DFT results

We ran DFT-r2SCAN on an Ag2Ba(11-22) slab in Imma and found that its surface energy γ is 0.57 J/m^2.

When a pyrite-type rhodium diselenide(1 1 0) slab is calculated with DFT-r2SCAN, the surface energy γ is 0.53 J/m^2.

We ran DFT-r2SCAN on an In4IrSr(1 0 1) slab in Pmma and found that its surface energy γ is 0.89 J/m^2.

When a defect chalcopyrite Al2CdTe4(1 0 2) slab is calculated with DFT-r2SCAN, the surface energy γ is 0.43 J/m^2.